DFT results

Task: estimate the r²SCAN result for orthorhombic Al2 As5 B2 In4 Sb3 in Amm2.
Answer: mass per unit volume 5.281 g/cm3, average nearest-neighbour interatomic distance 2.381 Å, cell parameter a 8.152 Å, b-axis length 8.218 Å, lattice parameter c 11.96 Å and mean nearest-neighbour distance of Sb 2.470 Å

Q: What does PBE+D3(BJ) give for monoclinic S5 Se2 Sn4 Te1 in Pm?
A: The mass per unit volume is 5.193 g/cm3, the average nearest-neighbour interatomic distance is 2.639 Å, the cell parameter a is 6.543 Å, the b-axis length is 3.719 Å, the lattice parameter c is 12.10 Å and the β (conventional cell) is 90.29 °.